formula & system & method & remark & potential energy V (zero for the slab at rest with the projectile far away) [eV] \\
\hline
fluorinated monoclinic HfO$_{2}$(-111) with 18.3 F per nm², after 4.6 exchanges per nm² of O for 2 F & one impact of a neutral 50 eV Ar atom, normal impact, aimed 0.1 Å from the top Hf atom, perpendicular distances of the path 1.35 Å to F 1.2 Å above the top and 1.67 Å to F 1.0 Å above the top, slab temperature 0 K, at the largest force on the projectile & r2SCAN & not checked against measurements; one trajectory, not a mean & 34.00 \\